- AlScO3 in #140: DFT (PBE) calculated direct gap E_g,dir 2.810 eV
- ordered K0.5Na0.5F in #166: DFT (PBEsol) frequency of the lowest Γ-point optical mode (negative values denote imaginary frequencies) 136.4 cm^-1, mean high-frequency relative permittivity 1.987
- Ga3AlO6 in Cm, -2% uniaxial strain along [010]: PET-OMat-S+D3(BJ) (machine-learned potential) cell volume per atom 10 Å³ per atom
- SnHfO4 in #115: HSE06@PBE calculated band-gap energy 3.1 eV
- SnCoCuAg in #25: LAK DOS within ~0.2 eV of E_F 0.328 states/eV per atom
- rock-salt ScAs in Fm-3m: DFT (PBEsol) DOS within ~0.2 eV of E_F 0.138 states/eV per atom, Voigt–Reuss–Hill shear modulus 57.74 GPa, E_Hill 143.5 GPa, elastic constant C11 214.8 GPa, elastic constant C12 32.22 GPa, elastic constant C44 42.13 GPa
- α-Rh2O3, +2% biaxial strain in the (0001) plane: DFT (PBEsol) calculated direct gap E_g,dir 0.635 eV [measured: unstrained Rh2O3 (III, Pbca): band gap 1.2 eV]
- Te-I, at 4.5 GPa: PBE+D3(BJ) frequency of the lowest Γ-point optical mode (negative values denote imaginary frequencies) 78.38 cm^-1